Formula	Symmetry	Case	Theory	Result	observed
BaCa3C4O12	R32	-	r2SCAN	mean Bader charge (Ba) 1.68 e; mean Bader charge (Ca) 1.67 e; mean Bader charge (C) 2.37 e; mean Bader charge (O) -1.35 e	-
IrRuScY	F-43m	193Ir Mössbauer resonance	r2SCAN	isomer shift against Ir metal (Ir) 1.31 mm/s; quadrupole splitting (Ir) 0.00 mm/s	-
TlI-type AgCl	Cmcm	-	r2SCAN	electron mass (along a) 0.25 m_e; electron mass (along c) 0.26 m_e; electron mass (along b) 0.38 m_e	AgCl (Fm-3m): electron mass = 0.43 m_e, electron mass = 0.431 m_e (polaron mass, cyclotron resonance)
In3IrMg4	P4/mmm	-	r2SCAN	states at the Fermi level 0.35 per eV per atom	-
In4Hf3Mg	Pmna	-	r2SCAN	mean Bader charge (Mg) 1.47 e; mean Bader charge (Hf) 0.78 e; mean Bader charge (In) -0.95 e	-
Sn3Ba2O8	C2/m	-	r²SCAN shifted to the HSE06 gap	onset of direct absorption at 1 per μm 4.46 eV; calculated onset above band gap 0.60 eV; onset of direct absorption at 10 per μm 5.29 eV; direct absorption at 589 nm 0.00 per μm; efficiency of an ideal solar cell 0.5 μm thick by direct absorption 0.0 %	-
SnAlPd5	P4/mmm	-	r2SCAN	states at Fermi level with spin-orbit coupling 0.31 per eV per atom	-
ScTaPd2Sn2	Pmn21	-	r²SCAN shifted to the HSE06 gap	calculated onset above band gap 0.66 eV; onset of direct absorption at 10 per μm 1.55 eV; direct absorption at 589 nm 49 per μm; efficiency of an ideal solar cell 0.5 μm thick by direct absorption 12.0 %	-